Calculations on the Si/Ti-terminated (131) surface of C54-type TiSi2 with an adsorbed CH3 layer (lattice constants a < b < c) (A = 1.11 nm²) with optB88-vdW//rev-vdW-DF2 (remark: not checked against measurements; the surface itself rearranges; at best metastable in rev-vdW-DF2; a forced packing, past saturation) yield an average E_ads at 12.7 adsorbates/nm², negative for exothermic adsorption of -1.42 eV.

Calculations on an adlayer of CO on Mo(321) (1.11 nm² cell) with r2SCAN+rVV10//rev-vdW-DF2 (remark: the surface itself rearranges; at best metastable in rev-vdW-DF2) yield an average E_ads at 17.1 adsorbates/nm², negative for exothermic adsorption of -1.58 eV.

Calculations on AlCl on Rh(111) (A = 1.01 nm²) with r2SCAN+rVV10//rev-vdW-DF2 (remark: not checked against measurements; lies above a mixture of thinner and denser layers in rev-vdW-DF2; the slab's lower magnetic state isn't used) yield an average E_ads at 3.0 adsorbates/nm², negative for exothermic adsorption of -3.97 eV, an average E_ads at 4.0 adsorbates/nm², negative for exothermic adsorption of -4.02 eV, an average E_ads at 5.0 adsorbates/nm², negative for exothermic adsorption of -4.01 eV and an average E_ads at 7.0 adsorbates/nm², negative for exothermic adsorption of -4.15 eV.

Calculations on PF3 on Ir(111) (A = 1.03 nm²) with RPBE//rev-vdW-DF2 (remark: at best metastable in rev-vdW-DF2; a forced packing, past saturation) yield an average E_ads at 7.8 adsorbates/nm², negative for exothermic adsorption of 0.96 eV.